| Formula | Space group | Case | Theory | Average DOS within approximately ±0.4 eV of the Fermi level [states/eV per atom] |
|---|---|---|---|---|
| HfWSi | Pnma | Sn substituting for Si, 1 in 8 | PBEsol | 0.409 |